formula  symmetry  system  functional  result
LiHgSi3B3O12  P-1  -  r2SCAN  density 3.99 g/cm³; energy above competing phases 55 meV/atom; cohesive energy 5.95 eV/atom
Li11CuZr4Nb4Te8O48  P1  -  r2SCANh  formation energy -2.11 eV per atom
Cs2TiTe3  Cmcm  (001) face  r2SCAN+rVV10  surface energy 0.26 J/m²
HgAl2S4  I-42m  -  r2SCAN+rVV10  bulk modulus 48 GPa
ordered Mg0.8Cd0.2Te  P3m1  (11-20) face  r2SCAN+rVV10  ionization potential 5.88 eV
BaPd2Se3  P41212  v_{Se}^0 center  r2SCAN  change of the net moment by a vacancy 0.00 μB
Si4TeBr6  I-4  -  r2SCAN+rVV10  volume 37.9 Å³ per atom
Ag2HgSnTe2S2  C2  interstitial H  the study of a defect (r2SCAN+rVV10, against HSE06's band edges)  defect's formation energy in mid-gap, under the growth that favours it 0.90 eV
Li3AlHfO5  Cm  -  r2SCAN  formation energy -2.95 eV per atom
SnO(SO4)  C2/c  (110) face  r2SCAN  ionization potential 7.98 eV
SrCaNi  Cmcm  -  r2SCAN  density 3.23 g/cm³; cohesive energy 2.87 eV/atom; states at Fermi level 0.633 per eV per atom
Bi12SnO19  R3  -  r2SCAN+rVV10  volume 16.4 Å³ per atom
FeGa7(BAs4O16)(AsO4)5  C2  -  r2SCAN+U  bulk modulus 40 GPa
Mg11InSe4S8  P1  -  r2SCANh  calculated band gap with spin-orbit coupling 1.55 eV; energy above competing phases 77 meV/atom
CaMgGa2  I-42d  -  r2SCAN+rVV10  net magnetic moment 0.00 μB per atom
Mg4In2N  Cmmm  -  r2SCAN  volume 18.1 Å³ per atom
Li2BaGeTe4  I-42m  -  HSE06+D3  volume 29.7 Å³ per atom
Mn3Ir2Sb3  Imm2  double counting: fixed, kelvin: 600  r2SCAN+DMFT at 600 K with a fixed double counting, paramagnetic  paramagnet's gap by DMFT 0.0 eV; paramagnet's largest lasting local moment along one axis by DMFT 3.82 μB; largest instantaneous local moment along one axis by DMFT 3.93 μB
Hf2TaSi2  P4/mbm  -  PBEsol  formation energy -0.85 eV per atom
Hf6Cd4Tl2N3  P3m1  -  r2SCAN  formation energy -0.80 eV per atom
Sr2Ge4TeO12  P4/nbm  -  r2SCAN  volume 14.2 Å³ per atom
NaSrBO3  P21/c  (001) face  r2SCAN  ionization potential 4.24 eV
BaW6O12  R-3  -  r2SCAN  net magnetic moment 0.00 μB per atom
Al2SnSe4  Cccm  -  PBEsol, with faces that a learned potential relaxed and DFT didn't  formation energy of a 5 nm particle, from slabs that a learned potential relaxed and DFT didn't -0.637 eV per atom